Calculations on CuGa2Cl8 (copper(II) tetrachlorogallate) (P21/c, No. 14) with DFT-HSE06 yield a maximum absolute local magnetic moment on Cu (atomic-sphere integration) of 0.67 Bohr magnetons.
With DFT-r2SCAN, we obtain for Ta3As (I-4) a worst-axis ρ0λ of 39.5 ×10⁻¹⁶ Ω m².
Calculations on Na2NiTeO6 (P-31c, No. 163) with r²SCAN+U yield an electron band mass of 3.30 m_e.
With DFT-HSE06, we obtain for Ba2TaVO6 (I4/mmm) a maximum absolute local magnetic moment on V (atomic-sphere integration) of 1.53 Bohr magnetons.
Calculations on NbPd6Cu (P4/mmm, No. 123) with DFT-r2SCAN yield a shear modulus μ of 67.8 GPa, a Young's modulus E of 182 GPa, a Poisson ratio (ν) of 0.34, a mass density of 11.2 g cm⁻³, a B of 190 GPa and an A^U of 1.3.
Calculations on LaNiCuAl2 (P4/nmm, No. 129) with DFT-r2SCAN yield a worst-axis ρ0λ of 25.9 ×10⁻¹⁶ Ω m².
With r²SCAN+rVV10, we obtain for C14H13N3OS (P-1) an average Bader charge of C of 0.24 e, an average Bader charge of H of 0.14 e, an average Bader charge of O of -1.22 e, an average Bader charge of N of -1.32 e and an average Bader charge of S of -0.05 e.
With r²SCAN+rVV10 shifted to the HSE06 gap, we obtain for Eu2GeI6 (P-31m) a direct absorption onset at α = 1 μm⁻¹ of 3.10 eV, a calculated absorption onset relative to the band gap of 0.11 eV, a direct absorption onset at α = 10 μm⁻¹ of 3.51 eV, an absorption coefficient at 589 nm from direct transitions of 0.00 per μm and a η_max of an ideal 0.5 μm thick solar cell (direct transitions only) of 3.3 %.
Calculations on Mg2PtAl3 (P63/mmc) with DFT-r2SCAN yield a Drude plasma frequency of 5.18 eV, a √⟨v_F²⟩ of 8.19 ×10⁵ m/s, a λ × ρ0 of 15.5 ×10⁻¹⁶ Ω m², a minimum plasma frequency of 4.68 eV, a plasma frequency along the direction where it is highest of 5.41 eV and a product of bulk resistivity and mean free path (ρ0λ) along the optimal axis of 14.9 ×10⁻¹⁶ Ω m².
Calculations on V4ZnInC2 (P-6m2, No. 187) with DFT-r2SCAN yield a DOS(EF) of 0.46 per eV per atom.
With DFT-r2SCAN, we obtain for NaNpF6 (Fm-3m, No. 225) an energy offset ΔE to the next same-spin valence band of 0.50 eV and a depth of the opposite-spin valence-band top below the VBM of 2.82 eV.
With DFT-r2SCAN, we obtain for TiNbSn (I4/mmm, No. 139) a mean atomic volume of 20 Å³/atom.